DFT results

DFT (PBEsol) gives MgZrCuAg (F4̄3m) a lowest optical phonon at the zone centre (negative if imaginary) of 104.6 cm⁻¹, an electron-phonon coupling constant λ of 0.279 and an electrons' mean free path at 300 K of 8.408 nm.
PET-MAD-S 1.6 (machine-learned potential) gives NbNiPt (C2/c) (+4.5% biaxial strain in the (001) plane) a lowest optical phonon at the zone centre (negative if imaginary) of 76.13 cm⁻¹.
GFN1-xTB (tight binding) gives ordered Sn₀.₆Ge₀.₂Si₀.₂ (R3m) a lowest optical phonon at the zone centre (negative if imaginary) of 20.99 cm⁻¹.
DFT (PBEsol) gives Ta2NbMoP4 (P3m1) a lowest optical phonon at the zone centre (negative if imaginary) of 113.5 cm⁻¹, a resistivity from phonons at 300 K (in the basal plane) of 26.81 μΩ cm, a resistivity from phonons at 300 K (along c) of 26.20 μΩ cm, an electron-phonon coupling constant λ of 0.204 and an electrons' mean free path at 300 K of 10.78 nm.
PET-MAD-S 1.6 (machine-learned potential) predicts that Ti (P6/mmm) (-1.2% uniaxial strain along [1-100]) has a lowest optical phonon at the zone centre (negative if imaginary) of 141.9 cm⁻¹.
DFT (r2SCAN) predicts that ordered Sn₀.₅Ge₀.₂Si₀.₃ (R3m) (at 2 GPa) has a lowest optical phonon at the zone centre (negative if imaginary) of 29.81 cm⁻¹.
DFT (r2SCAN) predicts that ordered MgSnSe₁.₅Te₀.₅ (Cm) (-3% biaxial strain in the (100) plane, other dimensions held) has a lowest optical phonon at the zone centre (negative if imaginary) of 44.31 cm⁻¹.
DFT (r2SCAN) predicts that Ti2ZrRh (P4/mmm) has a lowest optical phonon at the zone centre (negative if imaginary) of 127.3 cm⁻¹.
rVV10 gives ordered TaSnS₃.₅Se₀.₅ (P3m1) (+0.75% uniaxial strain along [11-20]) a lowest optical phonon at the zone centre (negative if imaginary) of 17.71 cm⁻¹.
DFT (PBEsol) gives RuIn₃ (P4₂/mnm) (+2.4% uniaxial strain along [110]) a lowest optical phonon at the zone centre (negative if imaginary) of 49.80 cm⁻¹.
DFT (PBEsol) gives Cs₂PtF₄Cl₂ (I4/mmm) a lowest optical phonon at the zone centre (negative if imaginary) of 26.51 cm⁻¹, a mean electronic relative permittivity of 2.794, a long-wavelength refractive index (mean over directions) of 1.671 and a birefringence (extraordinary less ordinary index) of 0.137.
DFT (PBEsol) gives LiNbRhIn (F4̄3m) a lowest optical phonon at the zone centre (negative if imaginary) of 181.4 cm⁻¹ and a birefringence (extraordinary less ordinary index) of 0.000.